Calculations on aqueous [Fe(C2H7O7P2)(H2O)5]⁺ (octahedral, quintet, ligand bound by 1 phosphoryl O, protonated at alcohol O and phosphoryl O ×3; ligand, in any protonation state: 1-hydroxyethane-1,1-diphosphonate) with B3LYP-D4/C-PCM with no outer waters yield a Fe–O_phosphoryl distance of 2.034 Å, a r_min(Fe–O_water) of 2.171 Å and a max. iron–water bond length r(Fe–Ow) of 2.191 Å.